- NiAs-type IrSn (P63/mmc): r2SCAN calculated band-gap energy 0.00 eV
- anatase HfO2 (I41/amd): G0W0@r2SCAN, with spin-orbit coupling where it matters, averaged at 300 K, over all directions ⟨mh*⟩ (G₀W₀) 1.75 m_e
- O9SrV4 (P4/n, no. 85), temperature: 300: Boltzmann equation in r2SCAN+U (remark: without scattering by spins) orientation-averaged phonon thermal conductivity at T = 300 K from r²SCAN+U Boltzmann transport calculations 7.35 W m-1 K-1, smallest principal value of the r2SCAN+U lattice thermal conductivity tensor at 300 K 3.61 W m-1 K-1, ratio of the largest to the smallest principal lattice thermal conductivity at 300 K in r2SCAN with a Hubbard U correction 2.6
- Cs2MoRu2Ta3Te6 (Pm, no. 6): vdW-DF3-opt2 E_f -0.52 eV/atom
- Al2GeSb4Zn (103) (I-42m, no. 121): r2SCAN γ_surf 0.66 J m-2
- CoGa4N5 (P3m1, no. 156): PBEsol ρ_calc 6.20 g/cc, decomposition energy (negative if stable) 40 meV per atom, DOS at the Fermi level 0.15 per eV per atom
- CuNaS (01-15) (R3m, no. 160): r2SCAN+rVV10 (remark: may be polar) γ_surf 0.48 J m-2
- O3PbPo (Cc, no. 9): r2SCAN+rVV10 volume 16.2 Å³/atom
- Ag2O3Si (100) (Cmc2_1, no. 36): r2SCAN γ_surf 0.42 J m-2
- half-Heusler RuTeZr (111): r2SCAN+rVV10 (remark: may be polar) γ_surf 1.82 J m-2
- ordered Ta1.5Nb0.5V3Ge (P3m1, no. 156): r2SCAN ρ_calc 10.07 g/cc, decomposition energy (negative if stable) 37 meV per atom, E_coh per atom 5.79 eV/atom, DOS at the Fermi level 1.09 per eV per atom
- Zr2CCl2 (P-3m1): r2SCAN+D4 magnetization M 0.00 μ_B/atom
- B9CaCrNa2P15Re2 (010) (Cm, no. 8), without spin polarization: r2SCAN γ_surf 1.92 J m-2
- InNNb2 (P6_3/mmc, no. 194), spin-orbit: if heavy: isotropic Eliashberg theory in r2SCAN superconducting transition temperature from isotropic Eliashberg theory 10.7 K
- montroydite (HgO) (Pnma, no. 62): r2SCAN+D4 modulus of rigidity (G) 15 GPa, Young modulus 40 GPa
- GaGe2Mg6 (11-22) (P-62m, no. 189): r2SCAN γ_surf 0.79 J m-2